Compound; Space group; System; Theory; Remark; Hall carrier density at 295 K from the absolute value of the average Hall coefficient [×10²² cm⁻³]; Hall mobility per nanometre of carrier mean free path (T = 295 K) [cm²/(V s)]
MgZn2-type HfAl2; -; cell and coordinates from the r²SCAN meta-GGA; r²SCAN + Boltzmann transport with a constant mean free path; "this method missed its lab check; the bands' parts of the mean Hall coefficient nearly cancel, so unequal scattering could change even its sign"; 0.766; 2.06
La3Ga; No. 221; cell and coordinates from the r²SCAN meta-GGA; HSE06 + Boltzmann transport with a constant mean free path; "the same calculation in r2SCAN missed its lab check; the lattice has imaginary phonons at 295 K in one or more functionals"; 7.43; 0.751